First-principles data

| Compound | System | Method | Remark | Result |
|---|---|---|---|---|
| bismuth at the [1-10] tilt Σ3 (112) symmetric coincidence-site-lattice grain boundary in BCC Mo | solute concentration at the boundary of 1 atom/0.73 nm² | DFT (PBEsol) | only its sign in r2SCAN was checked against measurements | Δ(2γ_int) per solute atom in the Rice-Wang model, solute at its most stable site on either fracture surface (negative = embrittling) -3.88 eV |
| Pd at the (10-11)[1-210] symmetric tilt grain boundary in hcp Ru | one solute atom per 0.66 nm² | RPBE | only its sign in r2SCAN was checked against measurements | Rice-Wang ΔW<sub>sep</sub> per solute, no solute migration to a better surface site after cleavage (< 0 embrittling) -0.81 eV |
| Co segregated to the coincidence interface between Mo(110) and Si-terminated 3C-SiC(111) | area per solute 0.84 nm², supercell with 6:5 surface cells, rotation angle 19.5°, in-plane strains in SiC of 2.3% and 0.2% | r2SCAN meta-GGA | this method missed its lab check; an idealized interface, with no sites tried inside the SiC | effect of solute on work of separation, per solute atom, Rice-Wang (positive = cohesion-enhancing, negative = embrittling), Mo-side fracture surface carrying the solute -0.37 eV; change in the Griffith work of interfacial separation due to the solute (solute on the Mo fracture surface) -0.07 J/m2 |
| germanium at the coincidence-lattice interface of copper (111) with the oxygen-terminated (0001) face of α-quartz SiO<sub>2</sub> | area per solute 0.66 nm², supercell with 4:1 surface cells, rotation angle 0°, in-plane strains in SiO<sub>2</sub> of 2.8% and 2.8% | r2SCAN meta-GGA | this method missed its lab check; an idealized interface, with no sites tried inside the SiO2; the conductor would break within itself first; the bare oxygen-rich face may have a lower form | effect of solute on work of separation, per solute atom, Rice-Wang (positive = cohesion-enhancing, negative = embrittling), Cu-side fracture surface carrying the solute -0.70 eV; change in the Griffith work of interfacial separation due to the solute (solute on the Cu fracture surface) -0.17 J/m2 |
| Au at the Σ3 (112)[1-10] symmetric tilt grain boundary in fcc Cu | one solute atom per 0.63 nm² | DFT (PBEsol) | only its sign in r2SCAN was checked against measurements | Δ(2γ_int) per solute atom in the Rice-Wang model, solute at its most stable site on either fracture surface (negative = embrittling) -0.35 eV |